Computed values

An F atom (in a molecule with no bond to the surface; bonded to C; one of 6 alike) of intact adsorbed hexafluoroacetylacetone (enol) on hydroxylated α-Al₂O₃(0001) slab carrying 15.3 bridging OH groups per square nanometer of surface (θ = 0.73 nm⁻²) was studied in r2SCAN ΔSCF on r2SCAN+rVV10 geometries (remark: not checked against measurements; at best metastable, as a reacted form is lower), where its initial-state part of the F 1s shift (relative to F bonded to C in gaseous Hhfac, a mean over 6 such atoms) equals -0.17 eV.